We ran r2SCAN meta-GGA on a disordered solid solution of Mg₂.₈₃₃Sn₀.₁₆₇N₂ (Ia3̄) (remark: The cell didn't keep the structure that is given, since the atoms of one kind of site moved 0.27 Å together, so its values are those of a distorted form) and found that its volume is 13 A^3/atom.
When the (110) surface of In2F3 (C2/m) (ending in F over In) is calculated with r2SCAN meta-GGA, the vertical relaxation of surface fluorine (negative towards the centre of the slab) is -0.17 Å.
When the cubic TaRuAs(111) surface (F4̄3m) (Ta-terminated, with Ru beneath, from the bulk band edges) is calculated with HSE06 hybrid DFT, the electron affinity (EA) is 3.0 eV.
When a disordered solid solution of LaRhCoGe₂ (I4/mmm) is calculated with r2SCAN meta-GGA, the mean magnitude of m_s(Co) inside atomic spheres is 1.24 μ_B and the mean magnitude of m_s(Rh) inside atomic spheres is 0.07 μ_B.